We ran rVV10 on ordered MoSe$_{1.5}$Te$_{0.25}$S$_{0.25}$ (P1, triclinic) and found that its electronic DOS in a window of about ±0.4 eV centered on the Fermi energy is 0.337 states/eV per atom, its maximum zone-centre vibrational frequency of the computational cell is 319.1 cm-1 and its formation energy referenced to the P-1 phases of Mo$_2$Se$_3$Te and Mo$_2$Se$_3$S is 2.392 meV/atom.
When RuCuAl$_6$ (P2/m, monoclinic) is calculated with r2SCAN, the electronic DOS in a window of about ±0.4 eV centered on the Fermi energy is 0.393 states/eV per atom.
When neutral Cu in an interstitial position (Cu$_\text{i}$) in InGa$_2$B$_2$Sb$_5$ (Cm, monoclinic) (30-atom supercell) is calculated with N12, the electronic DOS in a window of about ±0.4 eV centered on the Fermi energy is 0.208 states/eV per atom.
We ran optB88-vdW on substitutional Sb on the Sn site (Sb$_\text{Sn}$) (next to 6 Se) in TaSn$_2$SSe$_5$ (P3m1, trigonal) (1 in every 8 substituted) and found that its electronic DOS in a window of about ±0.4 eV centered on the Fermi energy is 0.300 states/eV per atom.
We ran rVV10 on a neutral S self-interstitial (S$_\text{i}$) in Ti$_3$InS$_6$ (P-3m1, trigonal) (30-atom supercell) (remark: doubtful: the cells may differ in a second way, such as a distortion that only some of them made, so their differences needn't come from the stated change) and found that its electronic DOS in a window of about ±0.4 eV centered on the Fermi energy is 0.406 states/eV per atom.
We ran r2SCAN on Sc4PdPt17Bi2 (I4mm) and found that its electronic DOS in a window of about ±0.4 eV centered on the Fermi energy is 0.489 states/eV per atom.
When a neutral Cu vacancy (V$_\text{Cu}$) in Cu$_3$SbSe$_4$ (P-43m, cubic) (32-atom supercell) is calculated with LDA, the electronic DOS in a window of about ±0.4 eV centered on the Fermi energy is 0.514 states/eV per atom.
When La2Au3ZnGa4 (P-4m2) is calculated with HSE06, the electronic DOS in a window of about ±0.4 eV centered on the Fermi energy is 0.379 states/eV per atom.
We ran r2SCAN on substitutional Cd on the Cu site (Cd$_\text{Cu}$) in infinite-layer CaCuO$_2$ (dopant: Cd, 6.25%) and found that its electronic DOS in a window of about ±0.4 eV centered on the Fermi energy is 0.162 states/eV per atom.
We ran TM on Mo$_4$Rh$_2$AlNi (P4/mmm, tetragonal) and found that its electronic DOS in a window of about ±0.4 eV centered on the Fermi energy is 0.753 states/eV per atom.
When ScCrO$_4$ (I4$_1$/amd, tetragonal) is calculated with OFR2, the electronic DOS in a window of about ±0.4 eV centered on the Fermi energy is 0.362 states/eV per atom, the spin polarization P close to the Fermi level is 96.67 % and the highest spin moment of any atom is 0.912 μ_B.
We ran OFR2 on TaSn$_3$SSe$_7$ (P3m1, trigonal) and found that its electronic DOS in a window of about ±0.4 eV centered on the Fermi energy is 0.204 states/eV per atom.